First-principles data

According to r²SCAN, SrMg8Ag4 [I4/mmm, No. 139] has a computed energy band gap of 0.00 eV.

At the r²SCAN level, the neutral oxygen vacancy in Mg2ZnO3 [P-3m1, No. 164] shows a total magnetic moment difference (cell with one vacancy minus perfect cell) of 0.00 Bohr magnetons.

According to r²SCAN+rVV10, Sc3Se4 [Cmmm, No. 65] has an elongation of the Wulff shape of 1.12, an equilibrium crystal shape (ECS) flatness of 1.03, a proportion of the equilibrium particle surface occupied by the dominant facet type of 61 %, a weighted surface energy of the Wulff shape of 0.663 J/m2, a formation energy of a 5 nm nanoparticle of -1.848 eV atom⁻¹ and an equilibrium crystal shape (ECS) sphericity Ψ of 0.85.

According to r²SCAN, VMn [Pm-3m, No. 221] (non-spin-polarized) has a formation enthalpy of -0.14 eV atom⁻¹.

At the the study of doping limits (r²SCAN+rVV10, against HSE06's band edges) level, ZnSnF4 [P-1, No. 2] shows a VBM-referenced Fermi energy at the hole-doping limit of 1.44 eV.

According to r²SCAN, LiNO3 (lithium nitrate) [R-3c, No. 167] has a mean atomic volume of 9.4 A^3/atom.

At the r²SCAN+rVV10 level, a neutral Se vacancy in CuAlSnSe4 [I-4] shows a total magnetic moment difference (cell with one vacancy minus perfect cell) of 0.00 Bohr magnetons.

According to r²SCAN, RbNa2NbO4 [I-42m] has a stabilization energy due to electron self-trapping of 0.11 eV and an electron polaron level below the CBM of 1.43 eV.

When BeO (P63mc) is measured, the band gap is 10.4 eV. According to HSE06, wurtzite beryllium oxide [P63mc, No. 186] has a computed minimum direct band gap of 9.62 eV.

According to r²SCAN+rVV10, InTaS2 [P-6m2, No. 187] has a mean atomic volume of 20.5 A^3/atom.

At the r²SCAN+rVV10 level, SrAc5Se8 [I-4, No. 82] shows a G of 29 GPa and an elastic modulus of 75 GPa.

According to r²SCANh, Ba8Pt8Te8SO47 [P1] has a computed energy band gap of 3.33 eV.

According to r²SCAN+rVV10, with faces that a learned potential relaxed and DFT didn't, CsIr2In9 [P6/mmm, No. 191] (face: (0 0 1)) has a nanoparticle formation energy ΔE_f at a size of 5 nm, using slab models relaxed only with a machine-learned interatomic potential of -0.138 eV atom⁻¹.

At the a hydrogen-like model (on r²SCAN+rVV10's band mass) level, a hafnium atom occupying an arsenic lattice site in As2Te2S [R-3m, No. 166] (remark: a hydrogen-like estimate) shows a deepest defect transition level measured from the nearer of the VBM and CBM (HSE06) of 0.00 eV and a hafnium donor binding energy below the conduction band edge with the HSE06 hybrid functional of 0.00 eV.

At the r²SCAN+D4 level, alpha-molybdenum(VI) oxide [Pnma, No. 62] shows an exfoliation energy of 20.62 meV Å⁻².

At the r²SCANh level, Zn26SnS27 [F-43m, No. 216] shows a mean atomic volume of 20.0 A^3/atom.

At the HSE06 level, Ba2CrO5 [C2/m, No. 12] shows a computed minimum direct band gap of 2.37 eV.

According to r²SCAN, HfMnPt6 [Fm-3m, No. 225] has a mean atomic volume of 15.6 A^3/atom.

At the r²SCAN level, FeB-type YNi shows a net magnetization of 0.00 μ_B/atom.

At the r²SCAN+rVV10 level, ZnC2S2O6F6 [R-3] shows a mean atomic volume of 12.3 A^3/atom.

At the PBEsol level, Cu5Si (pentacopper silicide) [P-62m, No. 189] shows a formation enthalpy of -0.09 eV atom⁻¹.

According to r²SCAN, the (110) surface plane of MnGaAl2 [I4/mmm, No. 139] has a surface energy of 1.13 J/m2.

At the r²SCAN+rVV10 level, Rh3InSnSe2 [R-3m, No. 166] shows an incompressibility of 118 GPa.

According to r²SCAN, Ca24Ru5ReO36 [P-3] has a net magnetization of 0.05 μ_B/atom.

At the r²SCAN+rVV10 level, the neutral tellurium vacancy in LiAlGeTe4 [I-4, No. 82] (Te-rich conditions) shows an E_form of 1.89 eV.

At the r²SCAN+rVV10 level, MgHg2Te3 [Cc, No. 9] shows a D_calc of 6.53 g/cm^3, an E_hull (compound itself excluded from the hull) of 13 meV per atom and a cohesive energy E_c of 2.24 eV atom⁻¹.

According to r²SCANh, CaMg8Cd3S12 [P1, No. 1] has a mean atomic volume of 23.9 A^3/atom.

At the r²SCAN level, Cr5SiB2 [I4/mcm] shows a net magnetization of 0.00 μ_B/atom.

At the r²SCAN level, HfIrGa [Pnma, No. 62] shows a D_calc of 14.39 g/cm^3, an E_hull (compound itself excluded from the hull) of 44 meV per atom, a cohesive energy E_c of 6.32 eV atom⁻¹ and a N(E_F) of 0.46 per eV per atom.

At the r²SCAN level, Ca4TbO(BO3)3 (terbium calcium oxyborate) [Cm, No. 8] shows a formation enthalpy of -3.24 eV atom⁻¹.

According to r²SCAN, the (110) surface plane of Ru2NbAl [Fm-3m, No. 225] has a CH4 adsorption energy ΔE_ads in the molecular state from r2SCAN of -0.22 eV.

According to r²SCAN+U ΔSCF, scaled to measurement, Lu4Hf3O12 [P-1] has an estimated lowest 4f→5d absorption energy of Ce³⁺ of 2.76 eV.